Computed values

| compound | symmetry | case | functional | remark | isotropic ¹⁷⁷Hf hyperfine coupling a [MHz] | axial ¹⁷⁷Hf hyperfine coupling b (A∥ = a + 2b) [MHz] |
|---|---|---|---|---|---|---|
| polar orthorhombic HfO2 | Pca21 | Al at the Hf position, charge 0, spin 1/2, about C1 symmetry, nucleus: Hf with 7 O at 2.01 to 2.36 Å, 2.36 Å from the atom with the most spin | PBEsol on HSE06 geometries | a lower, rearranged state exists; the electron may be partly the host's own; the isotropic part lacks core polarization | -7.93 | -0.05 |